{"compound": "Na7TaO6", "space_group": "R3", "method": "DFT-r2SCAN", "ε(0)": 11.2}
{"compound": "CaMg2Se3", "space_group": "Immm", "method": "DFT-PBEsol", "ε(0)": 18.4}
{"compound": "In3AsO4", "space_group": "P6_3", "method": "DFT-r2SCAN", "ε(0)": 15.9}
{"compound": "ordered Mg0.4Zn0.6Se0.4Te0.6", "space_group": "R3m", "method": "DFT-PBEsol", "remark": "doubtful", "ε(0)": 10.0}